DFT results

1. Nb2VMo (F-43m), (110) surface, 4.5 Å film: PBEsol density of states within about 0.2 eV of the Fermi level 1.419 states/eV per atom
2. Ga₆N₅As (Cm), neutral gallium monovacancy (site 2 of 6), supercell size: 24 atoms: r2SCAN (remark: doubtful: a label or description may not fit the structure that was computed) mean outward shift of the defect site's first shell of neighbours 0.006 Å